First-principles data

At the r2SCAN level, Ti-site Mg in anatase TiO$_{2}$ (space group I4$_{1}$/amd) (charge -2) (remark: such values missed their lab check, which had only other elements) shows an initial-state chemical shift of the Ti 2p binding energy with respect to the defect-free host, averaged over 4 atoms located 3.0 Å from the center of the defect of -0.35 eV and an initial-state chemical shift of the Ti 2p binding energy with respect to the defect-free host, averaged over 4 atoms located 3.7 Å from the center of the defect of -0.32 eV.